cubic gallium monophosphide [F-43m, cubic], O_P at the P core of the 30° Shockley partial dislocation, Burgers vector 1/6⟨112⟩, line along ⟨110⟩, glide plane (111), core structure: glide set, with its core atoms paired along the line, one defect per 15.4 Å of line by DFT (r2SCAN) (remark: this method missed its lab check in Si; includes the potential of a charged line, which depends on the cell) -> binding energy to the dislocation (positive = attractive) at a Fermi level 0.29 eV above the VBM 0.90 eV, binding energy to the dislocation (positive = attractive) at a Fermi level 1 eV above the VBM 2.32 eV
AlN [P63mc], Ge on Al's site at the threading mixed (a+c) dislocation, Burgers vector 1/3⟨11-23⟩, line along [0001], glide plane (1-100), lowest core structure found, one defect per 10.0 Å of line by DFT (r2SCAN) (remark: this method missed its lab check in Si; may not be converged with the cell's size) -> binding energy to the dislocation (positive = attractive) at a Fermi level 0.9 eV above the VBM 0.53 eV, binding energy to the dislocation (positive = attractive) at a Fermi level 3.58 eV above the VBM 2.91 eV
cubic aluminium arsenide [F-43m, cubic], interstitial zinc at the 90° Shockley partial with an arsenic core, Burgers vector 1/6⟨112⟩, line along ⟨110⟩, glide plane (111), core structure: glide set, with the double-period reconstruction, one defect per 16.1 Å of line by dielectric-dependent r2SCAN hybrid on r2SCAN geometries (remark: the same calculation in r2SCAN missed its lab check in Si; the core shifts or is rebuilt, so it depends on the defects' spacing; includes the potential of a charged line, which depends on the cell) -> defect–dislocation interaction energy at EF = Eg/2 above the VBM, attraction counted as positive, charge -2 at the core and +2 in bulk 2.26 eV
cubic metallic silver [Fm-3m, cubic], Mn_Ag at the 1/2⟨110⟩ edge dislocation, b = 1/2⟨110⟩, ξ ∥ ⟨112⟩, (111) glide plane, defect repeated periodically every 9.9 Å along the line by r2SCAN on PBEsol geometries (remark: this method missed its lab check; only the best place tried, as it's hardly bound or is repelled) -> segregation energy to the dislocation, sign chosen so that positive means attraction -0.01 eV
cubic carbon [Fd-3m, cubic], Ti replacing C at the 90° Lomer dislocation, Burgers vector 1/2⟨110⟩, line along ⟨110⟩, glide plane (001), core structure: 5/7 ring, one defect per 10.1 Å of line by DFT (r2SCAN) (remark: this method missed its lab check in Si; the crystal between the cell's cores is strongly sheared) -> binding energy to the dislocation (positive = attractive) at a Fermi level 0.05 eV above the VBM 6.96 eV, binding energy to the dislocation (positive = attractive) at a Fermi level 3.5 eV above the VBM 8.15 eV
cubic carborundum [F-43m, cubic], chromium on the silicon sublattice at the Si-core Lomer dislocation, Burgers vector 1/2⟨110⟩, line along ⟨110⟩, glide plane (001), core structure: 5/7 ring, one defect per 12.3 Å of line by HSE06 on r2SCAN geometries (remark: the same calculation in r2SCAN missed its lab check in Si; the crystal between the cell's cores is strongly sheared) -> defect–dislocation binding energy for q = 0, positive for attraction 0.74 eV
hexagonal gallium mononitride [P63mc, hexagonal], vacant Ga site at the perfect screw dislocation of basal type, Burgers vector 1/3⟨11-20⟩, line along ⟨11-20⟩, core structure: shuffle set, in the middle of a six-membered ring, one defect per 12.7 Å of line by dielectric-dependent r2SCAN hybrid on r2SCAN geometries (remark: the same calculation in r2SCAN missed its lab check in Si; the core shifts or is rebuilt, so it depends on the defects' spacing) -> defect–dislocation interaction energy at EF = Eg/2 above the VBM, attraction counted as positive, charge 0 at the core and -1 in bulk 3.49 eV
Si [Fd-3m], interstitial As at the Lomer edge dislocation, Burgers vector 1/2⟨110⟩, line along ⟨110⟩, glide plane (001), core structure: 5/7 ring, one defect per 15.4 Å of line by DFT (r2SCAN) (remark: this method missed its lab check; the crystal between the cell's cores is strongly sheared) -> defect–dislocation interaction energy at EF = Eg/2 above the VBM, attraction counted as positive, charge -1 at the core and 0 in bulk 3.23 eV, defect–dislocation binding energy for q = 0, positive for attraction 3.04 eV, defect–dislocation binding energy for q = -1, positive for attraction 3.35 eV
Ge [Fd-3m], S on Ge's site at the perfect screw dislocation, Burgers vector 1/2⟨110⟩, line along ⟨110⟩, core structure: glide set, reconstructed with a double period, one defect per 16.1 Å of line by DFT (r2SCAN) (remark: this method missed its lab check in Si; the clean core has a lower form, which was corrected for) -> defect–dislocation binding energy for q = 0, positive for attraction 1.69 eV
cubic gallium monoarsenide [F-43m, cubic], Bi_As at the Ga core of the 30° Shockley partial dislocation, Burgers vector 1/6⟨112⟩, line along ⟨110⟩, glide plane (111), core structure: glide set, with its core atoms paired along the line, one defect per 16.0 Å of line by HSE06 on r2SCAN geometries (remark: the same calculation in r2SCAN missed its lab check in Si) -> binding energy to the dislocation (positive = attractive) at a Fermi level 0.42 eV above the VBM 0.35 eV, binding energy to the dislocation (positive = attractive) at a Fermi level 1.27 eV above the VBM 0.35 eV